{"formula": "Cu2SnTe3", "sg": "Cm, no. 8", "xc": "HSE06 hybrid DFT", "density of states N(E) averaged over approximately E_F ± 0.4 eV [states/eV per atom]": 0.054}